Simulation summary

With DFT-r2SCAN, we obtain for cubic Np4Ru7Sb6 (space group Im-3m, No. 229) a magnetic moment per atom of 0.9 Bohr magnetons per atom. With DFT-r2SCAN, we obtain for orthorhombic La2O5Ti a magnetic moment per atom of 0.0 Bohr magnetons per atom.